harmonic transition-state theory on r2SCAN+rVV10//rev-vdW-DF2 gives the reaction CNH2* → CNH* + H* on Si-terminated Mo5Si3(110) (remark: the same calculation in rev-vdW-DF2 missed its lab check on barriers) a log₁₀ of the forward rate constant k_f (s⁻¹) at 200 °C of -2.6, a log₁₀ of the forward rate constant k_f (s⁻¹) at 300 °C of 0.0, a log₁₀ of the forward rate constant k_f (s⁻¹) at 400 °C of 1.9 and a log10 k_b (s⁻¹ per site, unit coverages) at 300 °C of 2.3. r2SCAN+rVV10 gives a short-circuited Mo(110)/Hf₀.₅Zr₀.₅O₂(001)/Mo(110) capacitor with a polar Pca2_1 film (8 cation planes thick, ordered alloy, bcc Mo strained to fit the film, abrupt single-domain model, polarization counted from cubic fluorite, with Zn in place of all the outermost cations and 1 O removed for each outermost cation at its top interface, polarized toward the top interface, at the interface that the polarization points toward) (remark: not checked against measurements; the film became distorted at an interface; the film reconstructed here) an interfacial O–Mo contact density (O in the film, Mo in the electrode) of 5.0 per nm², a length of the shortest contact between oxygen in the film and molybdenum in the electrode of 2.05 angstrom, an avg. contact length, film O to electrode Mo of 2.11 angstrom, an interfacial Zn–Mo contact density (Zn in the film, Mo in the electrode) of 21.5 per nm², a length of the shortest contact between zinc in the film and molybdenum in the electrode of 2.55 angstrom and an avg. contact length, film Zn to electrode Mo of 2.80 angstrom. r2SCAN gives a Si dangling bond (backed by three O) with Sb in place of the Si near the interface of SiO2 on Si0.5Ge0.5(001) strained to Si (3.2 Å into the amorphous SiO2 from interface 2) (remark: one site in one model; not checked against measurements) a passivation reaction energy (negative if exothermic) exchanging atoms with rhombohedral Sb and Si (Fermi level at mid-gap of Si0.5Ge0.5) of 1.49 eV. r2SCAN predicts that interfacial Mg in the Rh(111)/Ta-TaN(0001) coincidence interface (Ta-terminated TaN, WC structure type) (area per solute 1.00 nm², supercell with 16:13 surface cells, rotation angle 13.9°, in-plane strains in TaN of 1.5% and 1.5%) (remark: not checked against measurements; an idealized interface, with no sites tried inside the TaN; the host has moments that may be an artifact; the conductor would break within itself first) has a surface segregation energy E_seg^surf relative to substitution in bulk Rh, solute on the TaN fracture surface (negative if bound) of 0.03 eV. harmonic transition-state theory on rev-vdW-DF2 gives the reaction MoCp(CO)2(NO)* → Mo(cyclo[CCHCHCHCH])(CO)2(NO)* + H* on Mo(110) precovered with 4.6 NH per nm² (surface cell area 1.75 nm²) (remark: this method missed its lab check on clean surfaces' barriers; the barrier may be far too high, as the path may not begin at the reactant's lowest pose; may be too fast, as any rise to the separated fragments isn't counted) a log10 of the probability of reaction per impinging gas molecule at 300 °C, provided the layer does not block it of 0.0. r2SCAN+rVV10 predicts that hydroxylated α-Al2O3(1-102), with 4.1 terminal OH and 4.1 bridging OH per nm², after adsorbing 0.8 HF per nm² (1.22 nm² surface cell) (remark: from a provisional projection; the starting surface has a lower form) has an ICOHP(H-O), mean for added H bonded to 1 O of -8.60 eV and a mean hydrogen–oxygen bond order (ICOBI) for added hydrogen bound to 1 O of 0.67. r2SCAN predicts that polar orthorhombic HfO₂ doped with 3.12% Ca (cation-site basis) with both compensating (1.56%) and uncompensated (3.12%) vacancies on the O sites (stress-free, one Hf₃₁CaO₆₁ SQS, homogeneous ferroelectric reversal, oxygen shifting across the cation planes via the Pbcm phase) (remark: not checked against measurements) has an energy barrier for polarization reversal of 176.6 meV per formula unit, a ΔE between final and initial polarization states, E_final − E_initial, with dopants kept on their original sites of 14.5 meV per formula unit and a half of the polarisation reversal 2P_s along the c-axis of 67.7 μC/cm2. PBEsol ΔSCF on r2SCAN geometries predicts that the Zn-S pair (ZnGa–SO) in β-Ga₂O₃ [#12] (charge -1, on the O site with 3 Ga at 1.84 to 1.94 Å and the Ga site with 4 O at 1.84 to 1.87 Å, atom: Zn with 3 O at 1.89 to 1.93 Å and 1 S at 2.21 Å, part of the defect) (remark: such values missed their lab check, which had only other elements) has a Zn 2p binding energy minus that of zinc substituting for gallium in charge state -1 of 0.33 eV.